| Crystal | Case | Functional | Remark | Desorption energy of the etch product [eV] |
|---|---|---|---|---|
| NiCl2(10-14) | reaction Ni(SCH3)2* → Ni vacancy + Ni(SCH3)2(g) at a top Ni atom (originally bonded to 5 Cl), 1.44 nm² cell | rev-vdW-DF2//r2SCAN+rVV10 | not checked against measurements; another spin state is close in energy; its electronic state is in doubt | 3.60 |
| SnF4 (001) | reaction Sn(PMe3)2* + 4 F* → Sn vacancy + SnF4(PMe3)2(g) at a top Sn atom (originally bonded to 6 F), 1.65 nm² cell | RPBE//r2SCAN+rVV10 | not checked against measurements; a state may be metastable | 1.07 |
| MnCl2(10-14) | reaction Mn(CO)2* + 2 Cl* → Mn vacancy + MnCl2(CO)2(g) at a top Mn atom (originally bonded to 5 Cl), 1.58 nm² cell | rev-vdW-DF2//r2SCAN+rVV10 | not checked against measurements; a state may be metastable; another spin state is close in energy | 1.57 |
| LaF3 (0001) | reaction LaI* + 2 F* → La vacancy + LaF2I(g) at a top La atom (originally bonded to 9 F), 1.33 nm² cell | ωB97M-V//r2SCAN+rVV10 | not checked against measurements | 6.69 |
| fluorinated anatase TiO2(101) with an F coverage of 10.3 nm⁻² | reaction TiCl3* + F* → Ti vacancy + TiFCl3(g) at a top Ti atom (originally bonded to 4 O and 2 F), 1.16 nm² cell | r2SCAN+rVV10 | not checked against measurements; a state may be metastable | 2.15 |
| fivefold-coordinated site on the α-AlF3 (01-12) surface | reaction Al(NH3)* + 3 F* → Al vacancy + AlF3(NH3)(g) at a top Al atom (originally bonded to 5 F), 1.92 nm² cell | ωB97M-V//r2SCAN+rVV10 | not checked against measurements | 6.09 |
| bare Cr2O3(01-12) | reaction Cr(hfac)3* + 3 H* (on O) → Cr vacancy holding 3 H + Cr(hfac)3(g) at a top Cr atom (originally bonded to 5 O), 1.32 nm² cell | RPBE//r2SCAN+rVV10 | not checked against measurements; a state may be metastable; crowded by its periodic images | -1.22 |
| (100)-oriented β-ZrF4 surface | reaction Zr(CF3COO)4* → Zr vacancy + Zr(CF3COO)4(g) at a top Zr atom (originally bonded to 6 F), 1.54 nm² cell | rev-vdW-DF2//r2SCAN+rVV10 | not checked against measurements; a state may be metastable | 3.24 |
| fluorinated α-Al2O3(0001), with 15.3 F per nm² | reaction Al(Me2amd)2* + F* → Al vacancy + AlF(Me2amd)2(g) (Me2amd = N,N'-dimethylacetamidinate) at a top Al atom (originally bonded to 3 O and 3 F), 1.37 nm² cell | r2SCAN+rVV10 | not checked against measurements | 2.24 |
| ScF3(100) at its fivefold site | reaction Sc(NMe2)2* + F* → Sc vacancy + ScF(NMe2)2(g) at a top Sc atom (originally bonded to 5 F), 1.62 nm² cell | rev-vdW-DF2//r2SCAN+rVV10 | not checked against measurements; a state may be metastable; the vacancy's form may be peculiar to r2SCAN+rVV10 | 4.79 |
| fluorinated β-Ga2O3(010) with 11.6 F/nm² | reaction Ga(OCH3)* + 2 F* → Ga vacancy + GaF2(OCH3)(g) at a top Ga atom (originally bonded to 3 F and 2 O), 1.37 nm² cell | r2SCAN+rVV10 | not checked against measurements; the surface is metastable, as it has a lower form | 5.35 |
| fluorinated monoclinic HfO2(-111) surface at a F coverage of 18.3 nm⁻² | reaction HfH* + 3 F* → Hf vacancy + HfHF3(g) at a top Hf atom (originally bonded to already come out onto the surface, 6.3 Å from its site, and has 6 F), in a rebuilt form of the surface, 1.31 nm² cell | ωB97M-V//r2SCAN+rVV10 | not checked against measurements; the surface has many rebuilt forms, and lower ones may exist; the surface is metastable, as it has a lower form | 2.65 |
| fluorinated monoclinic ZrO2(-111) surface at a F coverage of 18.0 nm⁻² | reaction Zr(Me2amd)* + 3 F* → Zr vacancy + ZrF3(Me2amd)(g) (Me2amd = N,N'-dimethylacetamidinate) at a top Zr atom (originally bonded to already come out onto the surface, 6.4 Å from its site, and has 6 F), in a rebuilt form of the surface, 1.33 nm² cell | r2SCAN+rVV10 | not checked against measurements; includes a rearrangement of the surface; the surface has many rebuilt forms, and lower ones may exist; the surface is metastable, as it has a lower form | 3.03 |
| amorphous form of AlOF | reaction Al(C2H5)2* + F* → Al vacancy + AlF(C2H5)2(g) at a top Al atom (originally bonded to 4 F and 2 O), in a rebuilt form of the surface, 1.39 nm² cell | ωB97M-V//r2SCAN+rVV10 | not checked against measurements; a state may be metastable; one site of one small amorphous model | 4.23 |
| InF3(01-12) | reaction In(OCH3)* + 2 F* → In vacancy + InF2(OCH3)(g) at a top In atom (originally bonded to 6 F), 1.17 nm² cell | HSE06-D3(BJ)//r2SCAN+rVV10 | not checked against measurements | 5.05 |
| MgCl2(10-14) | reaction Mg(N2H4)2* + 2 Cl* → Mg vacancy + MgCl2(N2H4)2(g) at a top Mg atom (originally bonded to 5 Cl), 1.56 nm² cell | HSE06-D3(BJ)//r2SCAN+rVV10 | not checked against measurements | 3.49 |
| ZnF2(110) plus one ZnF2 unit | reaction ZnCl2* → ZnCl2(g) at the added Zn atom (originally bonded to 5 F), 1.65 nm² cell | HSE06-D3(BJ)//r2SCAN+rVV10 | not checked against measurements | 1.68 |
| fluorinated w-ZnO(10-10) (11.9 F/nm²) | reaction Zn(CH3COO)* + F* → Zn vacancy + ZnF(CH3COO)(g) at a top Zn atom (originally bonded to 4 F and 1 O), 1.34 nm² cell | HSE06-D3(BJ)//r2SCAN+rVV10 | not checked against measurements; the surface is metastable, as it has a lower form | 2.76 |
| CoCl2 (10-14) | reaction CoBr* + Cl* → Co vacancy + CoClBr(g) at a top Co atom (originally bonded to 5 Cl), 1.49 nm² cell | r2SCAN+rVV10 | not checked against measurements | 2.84 |
| ZnCl2(100) (δ polymorph) | reaction Zn(N2H4)2* + 2 Cl* → Zn vacancy + ZnCl2(N2H4)2(g) at a top Zn atom (originally bonded to 4 Cl), 1.82 nm² cell | ωB97M-V//r2SCAN+rVV10 | not checked against measurements | 2.75 |
| fluorinated monoclinic ZrO2(-111) surface at a F coverage of 18.0 nm⁻² | reaction Zr(OCH3)4* → Zr vacancy + Zr(OCH3)4(g) at a top Zr atom (originally bonded to already come out onto the surface, 6.4 Å from its site, and has 6 F), in a rebuilt form of the surface, 1.33 nm² cell | r2SCAN+rVV10 | not checked against measurements; includes a rearrangement of the surface; the surface has many rebuilt forms, and lower ones may exist; the surface is metastable, as it has a lower form | 3.86 |
| HfF4 (100) | reaction Hf(OCH3)4* → Hf vacancy + Hf(OCH3)4(g) at a top Hf atom (originally bonded to 6 F), 1.52 nm² cell | rev-vdW-DF2//r2SCAN+rVV10 | not checked against measurements; a state may be metastable | 3.33 |
| fluorinated (111) surface of cubic bixbyite In2O3, 3.4 F atoms/nm² | reaction InH* + 2 F* → In vacancy + InHF2(g) at a top In atom (originally bonded to 3 O and 3 F), 1.78 nm² cell | rev-vdW-DF2//r2SCAN+rVV10 | not checked against measurements; a state may be metastable | 4.12 |
| HfF4(100) plus one HfF4 unit | reaction Hf(CH3)* + 3 F* → HfF3(CH3)(g) at the added Hf atom (originally bonded to 6 F), 1.52 nm² cell | rev-vdW-DF2//r2SCAN+rVV10 | not checked against measurements | 1.27 |